HfO2 [Pca21], Ta on Hf's site, charge 0, spin 1/2, about C1 symmetry, nucleus: O with 3 Hf at 2.03 to 2.14 Å, 3.47 Å from the atom with the most spin by PBEsol on HSE06 geometries (remark: the electron may be partly the host's own) => isotropic ¹⁷O HFCC -8.04 MHz, anisotropic ¹⁷O hyperfine coupling constant b (A∥ = a + 2b) -0.96 MHz, ¹⁷O quadrupole coupling constant 1.54 MHz, site spin magnetisation (Voronoi-cell integration) 0.013 electrons
α-aluminum(III) oxide [R-3c], Cl–Ga defect pair (ClO–GaAl), charge 0, spin 1/2, about C1 symmetry, nucleus: O with 3 Al at 1.83 to 1.93 Å and 1 Ga at 1.98 Å, 1.98 Å from the atom with the most spin by PBEsol on HSE06 geometries (remark: this charge is never the stable one) => isotropic ¹⁷O HFCC -122 MHz, anisotropic ¹⁷O hyperfine coupling constant b (A∥ = a + 2b) -15.7 MHz, site spin magnetisation (Voronoi-cell integration) 0.103 electrons
monoclinic ZrO2 [P21/c], C on O's site next to Sc on Zr's site, charge 0, spin 1/2, on the O site with 3 Zr at a mean 2.09 Å, about C1 symmetry, nucleus: O with 4 Zr at 2.12 to 2.30 Å, 2.64 Å from the atom with the most spin by HSE06 hybrid DFT (remark: this charge is never the stable one) => isotropic ¹⁷O HFCC -19.7 MHz, anisotropic ¹⁷O hyperfine coupling constant b (A∥ = a + 2b) -4.88 MHz, ¹⁷O quadrupole coupling constant -0.79 MHz, η_EFG 0.57, site spin magnetisation (Voronoi-cell integration) 0.037 electrons, site-projected net spin of s character (PAW sphere) 0.002 electrons
hafnium zirconate (HfZrO4) [Pc], W–O defect pair (W(Hf)–O(i)), polar orthorhombic phase, Hf and Zr in alternate (001) planes, charge +1, spin 1/2, about C1 symmetry, nucleus: O with 2 Zr at 2.02 to 2.16 Å and 1 Hf at 2.09 Å, 2.48 Å from the atom with the most spin by PBEsol on HSE06 geometries (remark: this charge is never the stable one) => isotropic ¹⁷O HFCC -3.60 MHz, anisotropic ¹⁷O hyperfine coupling constant b (A∥ = a + 2b) -5.76 MHz, ¹⁷O quadrupole coupling constant 1.72 MHz, site spin magnetisation (Voronoi-cell integration) 0.034 electrons
cubic Y2O3 [Ia-3], Ca on Y's site next to Hf on Y's site, charge +1, spin 1/2, on the Y site with 6 O at a mean 2.28 Å and the Y site with 6 O at a mean 2.28 Å, about C1 symmetry, nucleus: O with 4 Y at 2.22 to 2.37 Å, 2.99 Å from the atom with the most spin by HSE06 hybrid DFT => isotropic ¹⁷O HFCC -6.71 MHz, anisotropic ¹⁷O hyperfine coupling constant b (A∥ = a + 2b) -7.15 MHz, ¹⁷O quadrupole coupling constant 1.03 MHz, η_EFG 0.46, site spin magnetisation (Voronoi-cell integration) 0.040 electrons, site-projected net spin of s character (PAW sphere) 0.001 electrons
hafnium(IV) silicate (HfSiO4) [I41/amd], Ti at the Hf position (TiHf), charge -1, spin 1/2, about D2d symmetry, nucleus: O with 1 Si at 1.63 Å and 2 Hf at 2.11 to 2.25 Å, 4.35 Å from the atom with the most spin, mean of 8 alike by PBEsol on HSE06 geometries => isotropic ¹⁷O HFCC -0.68 MHz, anisotropic ¹⁷O hyperfine coupling constant b (A∥ = a + 2b) -0.16 MHz, site spin magnetisation (Voronoi-cell integration) 0.001 electrons
monoclinic gallium sesquioxide, Fe–Ge defect pair (FeGa–GeGa), charge 0, spin 2, on the Ga site with 4 O at a mean 1.84 Å and the Ga site with 6 O at a mean 2.00 Å, about C1 symmetry, nucleus: O with 3 Ga at 1.84 to 2.02 Å and 1 Fe at 2.19 Å, 2.19 Å from the atom with the most spin by DD-PBE0 on HSE06 geometries => isotropic ¹⁷O HFCC -9.82 MHz, anisotropic ¹⁷O hyperfine coupling constant b (A∥ = a + 2b) -1.88 MHz, site spin magnetisation (Voronoi-cell integration) 0.034 electrons